formula; space group; system; method; result
TiRu4Ge3; I4/mmm; -; DFT-r2SCAN; "elastic tensor component C33 423.5 GPa; elastic tensor component C44 38.49 GPa; Poisson's ratio (Hill) 0.358; longitudinal wave velocity of the polycrystalline aggregate 5.772 km/s; shear sound speed (polycrystalline) 2.712 km/s; Debye temperature from elastic wave velocities 379.9 K"
ZrTlAl2; P4/mmm; -; vdW-DF2; "elastic tensor component C33 95.67 GPa; elastic tensor component C44 21.89 GPa; Poisson's ratio (Hill) 0.375"
CaSr3Pd; I4mm; keeping the BaSr3Pd lattice; DFT-PBEsol; "elastic tensor component C33 18.87 GPa; elastic tensor component C44 9.09 GPa; Poisson's ratio (Hill) 0.196; longitudinal wave velocity of the polycrystalline aggregate 2.967 km/s; shear sound speed (polycrystalline) 1.825 km/s; Debye temperature from elastic wave velocities 168.8 K"
SrLiAs; P63/mmc; -; DFT (LDA); "elastic tensor component C33 69.06 GPa; elastic tensor component C44 40.20 GPa; Poisson's ratio (Hill) 0.181; longitudinal wave velocity of the polycrystalline aggregate 4.831 km/s; shear sound speed (polycrystalline) 3.016 km/s; Debye temperature from elastic wave velocities 351.4 K"
Mg2La2Sb2O; I4/mmm; -; DFT-PBEsol; "elastic tensor component C33 151.3 GPa; elastic tensor component C44 31.30 GPa; Poisson's ratio (Hill) 0.256; longitudinal wave velocity of the polycrystalline aggregate 4.581 km/s; shear sound speed (polycrystalline) 2.623 km/s; Debye temperature from elastic wave velocities 305.8 K"
K3NbO4; I-42m; -; DFT-HSE06; "elastic tensor component C33 43.79 GPa; elastic tensor component C44 15.61 GPa; Poisson's ratio (Hill) 0.346; longitudinal wave velocity of the polycrystalline aggregate 4.372 km/s; shear sound speed (polycrystalline) 2.123 km/s; Debye temperature from elastic wave velocities 253.8 K"
Al3Se3S; R-3m; -; DFT-r2SCAN; "elastic tensor component C33 128.4 GPa; elastic tensor component C44 17.26 GPa; Poisson's ratio (Hill) 0.357; longitudinal wave velocity of the polycrystalline aggregate 5.111 km/s; shear sound speed (polycrystalline) 2.411 km/s; Debye temperature from elastic wave velocities 294.6 K"
Nb8Re; I4/mmm; -; DFT-PBEsol; "elastic tensor component C33 296.4 GPa; elastic tensor component C44 26.83 GPa; Poisson's ratio (Hill) 0.409; longitudinal wave velocity of the polycrystalline aggregate 5.017 km/s; shear sound speed (polycrystalline) 1.970 km/s; Debye temperature from elastic wave velocities 258.1 K"
YSc4GaN6; P3m1; on the lattice of YSc4InN6; DFT-r2SCAN; "elastic tensor component C33 381.8 GPa; elastic tensor component C44 83.11 GPa; Poisson's ratio (Hill) 0.271; longitudinal wave velocity of the polycrystalline aggregate 7.735 km/s; shear sound speed (polycrystalline) 4.337 km/s; Debye temperature from elastic wave velocities 625.6 K"
Sc2Ag2Cu2CdIn; P-4m2; -; DFT-PBEsol; "elastic tensor component C33 122.2 GPa; elastic tensor component C44 64.19 GPa; Poisson's ratio (Hill) 0.348; longitudinal wave velocity of the polycrystalline aggregate 4.340 km/s"
Na2SrCdSb2; P-4m2; -; DFT-PBEsol; "elastic tensor component C33 45.19 GPa; elastic tensor component C44 6.12 GPa; Poisson's ratio (Hill) 0.307; longitudinal wave velocity of the polycrystalline aggregate 2.946 km/s; shear sound speed (polycrystalline) 1.556 km/s; Debye temperature from elastic wave velocities 164.0 K"
La3Au3AsP2H3; R3; -; DFT-PBEsol; "elastic tensor component C33 111.5 GPa; elastic tensor component C44 58.30 GPa; Poisson's ratio (Hill) 0.267; longitudinal wave velocity of the polycrystalline aggregate 4.203 km/s; shear sound speed (polycrystalline) 2.371 km/s; Debye temperature from elastic wave velocities 303.1 K"
Pt2Ag3; I4/mmm; -; DFT-HSE06; "elastic tensor component C33 179.0 GPa; elastic tensor component C44 56.79 GPa; Poisson's ratio (Hill) 0.362; longitudinal wave velocity of the polycrystalline aggregate 3.751 km/s; shear sound speed (polycrystalline) 1.746 km/s; Debye temperature from elastic wave velocities 230.3 K"
HfTi2S6; P-31m; -; r²SCAN+D3(BJ); "elastic tensor component C33 43.99 GPa; elastic tensor component C44 13.03 GPa; Poisson's ratio (Hill) 0.213"
Bi3O4Cl; P4/mmm; keeping the Bi3O4Br lattice; DFT-PBEsol; "elastic tensor component C33 66.65 GPa; elastic tensor component C44 9.12 GPa; Poisson's ratio (Hill) 0.313"
Rb3ClBr2; P-3m1; -; DFT-r2SCAN; "elastic tensor component C33 20.39 GPa; elastic tensor component C44 12.06 GPa; Poisson's ratio (Hill) 0.285; longitudinal wave velocity of the polycrystalline aggregate 2.803 km/s; shear sound speed (polycrystalline) 1.537 km/s; Debye temperature from elastic wave velocities 149.6 K"